Computed values

Rb2FeF5 (space group P4/mmm) / r2SCAN+U / distance to the next conduction band of its spin 0.00 eV / hole density of states mass 30 m_e / effective density of valence states at 300 K 4.2e+21 per cm³ / distance to the next valence band of its spin 0.93 eV
KGdBeF6 (space group P21/m) / r2SCAN / distance to the next conduction band of its spin 0.00 eV / distance to the conduction bottom of the other spin 1.35 eV / hole mass 13 m_e / hole density of states mass 7.5 m_e / effective density of valence states at 300 K 5.2e+20 per cm³ / distance to the next valence band of its spin 0.00 eV
Gd(SO4)Cl (space group P2_1/c) / r2SCAN / distance to the next conduction band of its spin 0.00 eV / hole mass 2.4 m_e / hole density of states mass 4.0 m_e / effective density of valence states at 300 K 2e+20 per cm³ / distance to the next valence band of its spin 0.00 eV
SrMnF6 (space group Fm-3m) / r2SCAN+U / distance to the next conduction band of its spin 0.00 eV / hole mass 15 m_e / hole density of states mass 30 m_e / effective density of valence states at 300 K 4.1e+21 per cm³ / distance to the next valence band of its spin 0.00 eV
NaSrCeF6 (space group P3) / r2SCAN+U / distance to the next conduction band of its spin 0.04 eV / hole density of states mass 44 m_e / effective density of valence states at 300 K 7.3e+21 per cm³
cryolite-type Na3FeF6 / r2SCAN+U / distance to the next conduction band of its spin 0.00 eV / hole mass 35 m_e / hole density of states mass 20 m_e / effective density of valence states at 300 K 2.3e+21 per cm³ / distance to the next valence band of its spin 0.00 eV
RbBe2PuF8 (space group R32) / r2SCAN / distance to the next conduction band of its spin 0.00 eV / distance to the conduction bottom of the other spin 1.57 eV / hole density of states mass 32 m_e / effective density of valence states at 300 K 4.5e+21 per cm³ / distance to the next valence band of its spin 0.21 eV
LiCuMgF6 (space group P4_2nm) / r2SCAN / distance to the next conduction band of its spin 0.00 eV / hole density of states mass 33 m_e / effective density of valence states at 300 K 4.8e+21 per cm³ / distance to the next valence band of its spin 0.00 eV
CoSiF6 (space group R-3) / r2SCAN+U / distance to the next conduction band of its spin 1.07 eV / hole mass 37 m_e / hole density of states mass 29 m_e / effective density of valence states at 300 K 4e+21 per cm³ / distance to the next valence band of its spin 0.00 eV